{"compound": "monoclinic AuPbI₃", "space_group": "C2/m", "method": "DFT-r2SCAN", "net magnetic moment μ [Bohr magnetons per atom]": 0.0}
{"compound": "MnCo2Ru", "space_group": "F-43m", "method": "DFT-r2SCAN", "net magnetic moment μ [Bohr magnetons per atom]": 2.2}
{"compound": "trigonal Al₂GaAgO₅", "space_group": "P3m1", "method": "DFT-HSE06", "net magnetic moment μ [Bohr magnetons per atom]": 0.0}
{"compound": "CaZrCoSi", "space_group": "P4/nmm", "method": "DFT-PBE", "net magnetic moment μ [Bohr magnetons per atom]": 0.1}
{"compound": "triclinic NbRbO₃", "space_group": "P-1", "method": "DFT-r2SCAN", "net magnetic moment μ [Bohr magnetons per atom]": 0.0}
{"compound": "Cu2GaBS4", "space_group": "I-4", "method": "DFT-r2SCAN", "net magnetic moment μ [Bohr magnetons per atom]": 0.0}
{"compound": "orthorhombic HgTl₄SeS₂", "space_group": "Ibam", "method": "r2SCAN+rVV10", "net magnetic moment μ [Bohr magnetons per atom]": 0.0}
{"compound": "CsRhP", "space_group": "P4/nmm", "method": "DFT-PBE", "net magnetic moment μ [Bohr magnetons per atom]": 0.0}
{"compound": "orthorhombic AlNi₃Er₃Si₂", "space_group": "Amm2", "method": "DFT-r2SCAN", "remark": "4f moments left out", "net magnetic moment μ [Bohr magnetons per atom]": 0.0}
{"compound": "CsNaI2", "space_group": "Pna21", "method": "DFT-PBE", "net magnetic moment μ [Bohr magnetons per atom]": 0.0}
{"compound": "BaLaScO4", "space_group": "Cmcm", "method": "DFT-r2SCAN", "net magnetic moment μ [Bohr magnetons per atom]": 0.0}
{"compound": "KMoN6", "space_group": "R-3m", "method": "r2SCAN+rVV10", "remark": "the magnetic order is undecided", "net magnetic moment μ [Bohr magnetons per atom]": 0.1}
{"compound": "triclinic CrCaF₄", "space_group": "P-1", "method": "r2SCAN+U", "net magnetic moment μ [Bohr magnetons per atom]": 0.0}
{"compound": "hexagonal Ta₃C₂N", "space_group": "P6₃mc", "method": "DFT-r2SCAN", "net magnetic moment μ [Bohr magnetons per atom]": 0.0}
{"compound": "Ba2CoSi2O7", "space_group": "C2/c", "method": "r2SCAN+U", "net magnetic moment μ [Bohr magnetons per atom]": 0.0}
{"compound": "monoclinic Al₃Pt₂La", "space_group": "C2/m", "method": "DFT (LDA)", "net magnetic moment μ [Bohr magnetons per atom]": 0.0}
{"compound": "tetragonal Ni₄SrSi₂", "space_group": "I4/mcm", "method": "DFT-r2SCAN", "net magnetic moment μ [Bohr magnetons per atom]": 0.0}
{"compound": "cubic HgPt₄Gd", "space_group": "F-43m", "method": "DFT-r2SCAN", "remark": "the magnetic order is undecided", "net magnetic moment μ [Bohr magnetons per atom]": 1.2}
{"compound": "MnIn2VI6", "space_group": "P21/c", "method": "r2SCAN+U+rVV10", "net magnetic moment μ [Bohr magnetons per atom]": 0.8}
{"compound": "orthorhombic PbSO₄", "space_group": "Ama2", "method": "r2SCAN+rVV10", "net magnetic moment μ [Bohr magnetons per atom]": 0.0}
{"compound": "AgVO3", "space_group": "Pnma", "method": "r2SCAN+U", "net magnetic moment μ [Bohr magnetons per atom]": 0.0}
{"compound": "La3TaAs5", "space_group": "P63/mcm", "method": "DFT-r2SCAN", "net magnetic moment μ [Bohr magnetons per atom]": 0.0}
{"compound": "cubic PbZnLi₂", "space_group": "Fm-3m", "method": "DFT-r2SCAN", "net magnetic moment μ [Bohr magnetons per atom]": 0.0}
{"compound": "ilmenite-type TiCoO₃", "method": "r2SCAN+U+rVV10", "net magnetic moment μ [Bohr magnetons per atom]": 0.0}